Formula & Symmetry & Functional & Result \\
\hline
Co2Ni5Rh5 & C2/m & r²SCAN & principal EFG component V_zz at the Co site 1.92 ×10²¹ V/m²; asymmetry parameter η of the Co EFG tensor 0.65; absolute value of eQV_zz/h at the cobalt nucleus 19.5 MHz; frequency of the uppermost Co NQR line 3.99 MHz \\
hexagonal Nb1 Se2 Sn1 & P-6m2, hexagonal & r²SCAN & principal EFG component V_zz at the Sn site 13.3 ×10²¹ V/m²; asymmetry parameter η of the Sn EFG tensor 0.00; principal EFG component V_zz at the Nb site -4.82 ×10²¹ V/m²; asymmetry parameter η of the Nb EFG tensor 0.00; absolute value of eQV_zz/h at the niobium nucleus 37.3 MHz; frequency of the uppermost Nb NQR line 6.21 MHz \\
orthorhombic C2 Mo1 W1 & Imm2, orthorhombic & r²SCAN & principal EFG component V_zz at the W site 10.7 ×10²¹ V/m²; asymmetry parameter η of the W EFG tensor 0.33; principal EFG component V_zz at the Mo site -4.04 ×10²¹ V/m²; asymmetry parameter η of the Mo EFG tensor 0.62; absolute value of eQV_zz/h at the molybdenum nucleus 2.15 MHz; frequency of the uppermost Mo NQR line 0.605 MHz \\
hexacelsian (barium aluminosilicate) & P-3, trigonal & r²SCAN & principal EFG component V_zz at the Ba site 2.28 ×10²¹ V/m²; asymmetry parameter η of the Ba EFG tensor 0.00; absolute value of eQV_zz/h at the barium nucleus 13.0 MHz; frequency of the uppermost Ba NQR line 6.49 MHz; principal EFG component V_zz at the Al site -0.85 ×10²¹ V/m²; asymmetry parameter η of the Al EFG tensor 0.00 \\